Simulation summary

R-3c Ga2O3(01-12) on F-43m LiZnN(110)
functional: r2SCAN+rVV10
interface separation energy: 2.18 J/m^2
minimum interfacial distance: 1.80 Å
interface dipole: 1.22 eV

BaSrTi2O6(100) [perovskite (110)]/CdTe(110)
functional: r2SCAN+rVV10
interface separation energy: 0.58 J/m^2
minimum interfacial distance: 2.23 Å
interface dipole: -0.76 eV

AgCd2GaS4(100)/CdO(100)
functional: r2SCAN+rVV10
interface separation energy: 0.78 J/m^2
minimum interfacial distance: 1.90 Å
interface dipole: 1.23 eV

Be(0001)/BaAg5(10-10)
functional: r2SCAN+rVV10
interface separation energy: 1.92 J/m^2
minimum interfacial distance: 2.26 Å
Φ(Be) − Φ(BaAg5): 1.27 eV

ZnF2(110)/Ca3GeO(001)
functional: r2SCAN+rVV10
interface separation energy: 1.55 J/m^2
minimum interfacial distance: 2.28 Å
interface dipole: 2.15 eV

Cu2HgSiS4(110)/PtO2(110)
functional: r2SCAN+rVV10
interface separation energy: 1.17 J/m^2
minimum interfacial distance: 1.95 Å
interface dipole: -2.33 eV

P42/mnm MgF2(110) on Pm-3m LaAlO3(110)
functional: r2SCAN+rVV10
interface separation energy: 1.32 J/m^2
minimum interfacial distance: 1.84 Å
interface dipole: 0.80 eV

PtS(110)/AgInTe2(110)
functional: r2SCAN+rVV10
interface separation energy: 0.81 J/m^2
minimum interfacial distance: 2.51 Å
interface dipole: 0.48 eV

cubic CdS(100)/hexagonal MoTe2(0001)
functional: r2SCAN+rVV10
interface separation energy: 0.33 J/m^2
minimum interfacial distance: 3.12 Å
interface dipole: 0.45 eV

Ru(10-10)/ErNiSb(110)
functional: r2SCAN+rVV10
remark: this method failed a lab check: work of separation
interface separation energy: 3.55 J/m^2

Te(10-10)/Ga4GeO8(001)
functional: r2SCAN+rVV10
interface separation energy: 0.37 J/m^2
minimum interfacial distance: 2.91 Å
interface dipole: -0.46 eV

Cr5B3(112)/Sb(0001)
functional: r2SCAN+rVV10
interface separation energy: 2.52 J/m^2
minimum interfacial distance: 2.51 Å
Φ(Cr5B3) − Φ(Sb): 0.73 eV